At the r²SCAN+rVV10 level, PuC10O2N2H10Cl4 [P-1] shows an elastic stiffness constant C24 of 9.2 GPa, an elastic stiffness constant C25 of 4.4 GPa, an elastic stiffness constant C26 of -0.4 GPa, an elastic stiffness constant C34 of 3.8 GPa, an elastic stiffness constant C35 of 5.2 GPa and an elastic stiffness constant C36 of 1.6 GPa.
According to r²SCAN+rVV10, P₃SbTe₄Y₈ [R3̄m] has an enthalpy of formation of -1.73 eV atom⁻¹.
According to r²SCAN+U, cobalt pyrophosphate (Co₂P₂O₇) [C2/c] has a ⟨q_Bader⟩(Co) of 1.49 e, a ⟨q_Bader⟩(P) of 3.90 e and a ⟨q_Bader⟩(O) of -1.54 e.
At the r²SCAN+rVV10 level, Cs₂S₄ScTl [Fddd] shows an energy above the hull (EAH) of 106 meV atom⁻¹, an energy of cohesion of 3.87 eV atom⁻¹, a mass per unit volume of 3.96 g/cm^3 and a formation enthalpy with spin-orbit coupling of -1.320 eV atom⁻¹.
At the DFT-r2SCAN level, Ga₄Pt₃RuY₂ [P4̄m2] shows an elastic stiffness constant C11 of 180 GPa, an elastic stiffness constant C12 of 117 GPa, an elastic stiffness constant C13 of 123 GPa, an elastic stiffness constant C33 of 178 GPa, an elastic stiffness constant C44 of 31.0 GPa and an elastic stiffness constant C66 of 45.2 GPa.
At the DFT-r2SCAN level, Ge₂MnNa₂S₆ [Cc] shows a splitting between the top valence band and the next same-spin band of 0.00 eV.
At the DFT-r2SCAN level, Mg3Ni7As4 [C2/m] shows a bare intraband plasma frequency ħω_p of 3.02 eV, a minimum principal-axis bare plasma energy ħω_p,min of 2.40 eV, a lowest-energy plasmon of 18.04 eV, a solar absorptance at zero transmittance of 44 %, a luminous transmittance T_lum for a 10 nm thin film of 30 % and a width of the energy range where the principal components of Re ε differ in sign of 0.00 eV.
According to r²SCAN+rVV10 shifted to the HSE06 gap, C30H22Cl2N2O4Pt [P-1] has a refractive index at 589 nm at 51° to the c axis of 1.61, a refractive index at 589 nm at 40° to the c axis of 1.99 and a refractive index at 589 nm for light polarized at 48° to a of 2.08.
At the DFT-HSE06 level, AgCa₄InN₂ [Amm2] shows a calculated band gap of 0.00 eV.
According to DFT-r2SCAN, LaYIn [I4mm] has an Y–In nearest-neighbor distance of 3.22 Å and a La–In nearest-neighbor distance of 3.47 Å.
According to DFT-r2SCAN, AgScSn₂ [P4/mmm] has a density of electronic states at ε_F of 0.44 per eV per atom.
According to r²SCAN+U, FeNi₃O₁₆P₄ [Pm] has an enthalpy of formation of -1.88 eV atom⁻¹.
At the DFT-r2SCAN level, MgCo4B4 [P42/nmc] shows a calculated band gap of 0.00 eV.
At the DFT-HSE06 level, F₅K₂Mo [C2/c] shows a calculated band gap of 4.01 eV.
According to DFT-r2SCAN, F₆Li₂NaTl [R3] has an average electron effective mass of 0.78 m0.
According to DFT-r2SCAN, Ag₃Zn₁₃ [Amm2] has a width of the energy range where the principal components of Re ε differ in sign of 0.00 eV and a mean ε2 over 800–2500 nm (interband only, no Drude term) of 66.
At the DFT-r2SCAN level, Y3Rh2Si3 [Cmcm] shows a density of electronic states at ε_F of 0.47 per eV per atom.
According to DFT-HSE06, CsCuGdS₃ [Cmcm] has a calculated smallest direct band-gap energy E_g,dir of 0.96 eV.
At the DFT-r2SCAN level, PtZn4 [I4/m] shows an enthalpy of formation of -0.35 eV atom⁻¹.
According to DFT-r2SCAN, Ag₂LaMg₂ [I4/mmm] has an enthalpy of formation of -0.23 eV atom⁻¹.
At the DFT-r2SCAN level, AlZr₂ [Cmcm] shows a small-sphere absorption in water over the 400–700 nm range of 14 μm²/μm³ and a small-sphere absorption in water over the 700–1350 nm range of 4.5 μm²/μm³.
At the DFT-r2SCAN level, O₅Sr₂Te [Cmcm] shows a volume of 17.0 Å^3/atom.
At the DFT-r2SCAN level, Y2FeAlC [P4/mmm] shows a magnitude of the Al quadrupole coupling constant of 0.667 MHz, a highest NQR transition frequency for Al of 0.200 MHz, a principal component of the electric field gradient at the carbon site of -1.99 ×10²¹ V/m² and an EFG asymmetry parameter η at the C site of 0.00.
At the DFT-r2SCAN level, titanium monosulfide (TiS) [P6₃/mmc] shows a CIE 1976 lightness of 79, an a* of 0.00, a CIE b* of 3 and a CIELAB chroma C* of 3.
According to r²SCAN+rVV10 shifted to the HSE06 gap, RhGeTe3 [R-3] has a n_⊥c (λ = 589 nm) of 4.65 and a c-axis refractive index at 589 nm of 3.50.
According to r²SCAN+rVV10 shifted to the HSE06 gap, C₁₉H₁₅FeNO₃ [P1̄] has a calculated energy difference ΔE (absorption onset minus band gap) of 0.09 eV, an energy at which direct absorption first reaches 10 per micrometre of 3.32 eV, a direct-transition absorption coefficient α(589 nm) of 0.00 per μm and an ideal solar conversion efficiency of a 0.5 micron thick PV cell without phonon-assisted absorption of 6.1 %.
According to r²SCAN+rVV10, Cs₃NpPb₂Se₆ [C2/m] has a mean Bader atomic volume of cesium of 38.1 Å³, a mean Bader atomic volume of lead of 25.9 Å³, a mean Bader atomic volume of neptunium of 20.4 Å³ and a mean Bader atomic volume of selenium of 36.7 Å³.
According to DFT-r2SCAN, InMnNi₆ [P4/mmm] has a maximum ρλ over the transport axes of 11.0 ×10⁻¹⁶ Ω m² and a transport spin polarization of 55 %.
According to DFT-r2SCAN, B₅O₁₂Yb₃ [Pmna] has a volume of 9.1 Å^3/atom.
According to DFT-r2SCAN, Au₃Bi₂Pd₂ [P1̄] has a ⟨q_Bader⟩(Pd) of -0.21 e, a ⟨q_Bader⟩(Au) of -0.30 e and a ⟨q_Bader⟩(Bi) of 0.66 e.
According to DFT-r2SCAN, Fe₃MnTa₂ [R3̄m] has a net magnetization of 1.26 μ_B/atom.
At the DFT-r2SCAN level, Na₂O₁₂P₄Sr [P4/nbm] shows an average electron effective mass of 0.51 m0.